Computed values

## VSiCSn in P3m1, No. 156
DFT-PBE results
density: 4.850 g/cm³
mean distance to the nearest neighbour: 2.084 Å
lattice constant a: 3.379 Å
lattice constant c: 7.262 Å
mean distance from the V site to its 4 nearest neighbours: 2.626 Å

## ordered CdSe0.5Te0.5 in P2, No. 3
DFT-PBEsol results
density: 6.537 g/cm³
mean distance to the nearest neighbour: 2.699 Å
lattice constant a: 7.546 Å
lattice constant b: 4.351 Å
lattice constant c: 10.01 Å
β of the conventional cell: 90.04 °

## Sr2TiSnO6 in P4/mmm, No. 123, P4/mmm atomic arrangement with 33% mixed pairs
DFT-PBEsol results
density: 5.774 g/cm³
mean distance to the nearest neighbour: 2.120 Å

## Mg10TlPb in C2
DFT-r2SCAN results
density: 3.942 g/cm³
mean distance to the nearest neighbour: 3.160 Å
lattice constant a: 10.88 Å
lattice constant b: 5.533 Å
lattice constant c: 9.571 Å
β of the conventional cell: 106.8 °